First-principles data

Cu2TeI6 (R-3) was studied in r2SCAN+rVV10+SOC, where its computed smallest direct gap equals 0.930 eV.
Within vdW-DF-cx, SrMg2F6 (P-31m) is found to have a computed smallest direct gap of 7.177 eV.
Sr3Sc2O5S (P4/mmm) (biaxially strained by +2.25% in the (001) plane) was studied in GGA-PBEsol, where its computed smallest direct gap equals 3.344 eV.
Within PBEsol+D3, CdTe (uniaxially strained by +1.6% along [110], zero transverse strain) is found to have a computed smallest direct gap of 0.725 eV. In the lab, unstrained CdTe (cubic, F-43m) shows a band gap of 1.45 eV.
Within HSE, ZnSiPBi (I212121) is found to have a computed smallest direct gap of 0.545 eV and a hole mass (harmonic mean over directions) of 0.114 m_e.
BeS (P42/mnm) (+4.5% biaxial strain in the (001) plane, other dimensions held) was studied in B3PW91, where its computed smallest direct gap equals 5.639 eV.
Within GGA-PBEsol, Ag4Au2TaNbS8 (P-4m2) (biaxially strained by -3% in the (001) plane) is found to have a computed smallest direct gap of 1.601 eV.
Cd2Zr3O8 (C2/m) (-2.4% uniaxial deformation along [001]) was studied in DFT-LDA, where its computed smallest direct gap equals 3.340 eV.
LiBGeO4 (I-4) (on the lattice of LiBSiO4) was studied in r²SCAN, where its computed smallest direct gap equals 5.943 eV.
Al2TeSe4 (I4/m) (-1% uniaxial deformation along [110]) was studied in HSE, where its computed smallest direct gap equals 2.631 eV.
CaSb2S3O (Cm) (on the lattice of CaIn2S3O) was studied in DD-r2SCANH, where its computed smallest direct gap equals 1.587 eV.
Ba2PdH4 (I4/mmm) was studied in HSE, where its computed smallest direct gap equals 2.325 eV, its hole mass (harmonic mean over directions) equals 1.591 m_e, its shear modulus (Hill average) equals 11.41 GPa, its Young's modulus (Hill average) equals 30.45 GPa, its elastic constant C11 equals 65.64 GPa and its elastic constant C12 equals 11.90 GPa.